According to HSE06 hybrid DFT, YAuS$_2$ in C2/c has a calculated minimum vertical gap between the valence and conduction bands of 2.55 eV, a calculated E$_g$ (with SOC) of 2.21 eV and a calculated minimum direct band gap with spin-orbit coupling of 2.44 eV.
At the r2SCAN meta-GGA level, Sr8RhPt2 in C2/m shows a formation energy from the elements of -0.5 eV/atom.
According to r2SCAN meta-GGA, Co$_2$Ni$_5$Cu in Immm has a volume of 11 Å³/atom.
According to r2SCAN meta-GGA, Ti$_8$Co$_2$PdSb$_4$ in I$\bar{4}$2m has a 3d-projected local density of states at the Fermi level per eV per titanium atom of 0.76, a 3d-projected local density of states at the Fermi level per eV per cobalt atom of 0.53, a 4d-projected local density of states at the Fermi level per eV per palladium atom of 0.078, a 5s-projected local density of states at the Fermi level per eV per antimony atom of 0.004 and a 5p-projected local density of states at the Fermi level per eV per antimony atom of 0.072.
According to r2SCAN meta-GGA, Mn$_6$FeCo$_5$ in Immm has a volume of 12 Å³/atom.
According to r²SCAN+rVV10, tetragonal TlInSe2 in I4/mcm has a modulus of elasticity in shear of 16.4 GPa, a Young's modulus E of 42.0 GPa, a lateral contraction ratio ν of 0.28, a ρ of 7.11 g/cc, a hydrostatic bulk modulus of 31.3 GPa and a universal anisotropy index (5G_V/G$_R$ + K$_V$/K$_R$ − 6) of 0.46. Experiment gives it a density of 7.18 g/cm³ (tetragonal, single crystal, 293 K).
At the r²SCAN shifted to the HSE06 gap level, RbNa$_2$AlF$_6$ in P2$_1$/c shows a long-wavelength index of refraction of 1.37, a high-frequency relative permittivity of 1.86, a refractive index at 589 nm of 1.37, a long-wavelength birefringence of 0.002, a refractive-index anisotropy at 589 nm of 0.002 and an Abbe value of 120.
According to r2SCAN meta-GGA, filled skutterudite LaRu$_4$As$_{12}$ in Im$\bar{3}$ has a bulk elastic modulus of 137 GPa.